First-principles data

[DFT (LDA)] SnAgTlFCl₅ in Imm2, No. 44 (remark: doubtful: it includes the strain energy of another functional's geometry): mixing enthalpy with respect to I4mm Tl₂SnFCl₅ and I4mm Ag₂SnFCl₅ = -4.119 meV/atom